We ran r2SCAN ΔSCF on r2SCAN+rVV10 geometries on an O atom (bonded to H and O; donating an H bond to O) of intact adsorbed H2O2 on dehydrated amorphous SiO₂ with strained, exposed Si sites and 1.4 free OH/nm² (adsorbed at an areal density of 0.69/nm²) (remark: its lab check passed, but had no case like this; one small patch, and a learned potential made the glass; the surface is metastable, as it has a lower form) and found that its O 1s BE shift from the substrate line (initial-state part only) is 1.94 eV.
When an O atom (bonded to 2 O) of intact adsorbed O3 on a-InGaZnO₄ functionalized with OH at 6.9 groups/nm² (adsorbed at an areal density of 0.86/nm²) is calculated with r2SCAN ΔSCF on r2SCAN+rVV10 geometries (remark: its lab check passed, but had no case like this; one small patch, and a learned potential made the glass; the surface is metastable, as it has a lower form; a bond of the surface opens), the O 1s BE shift from the substrate line (initial-state part only) is 4.14 eV.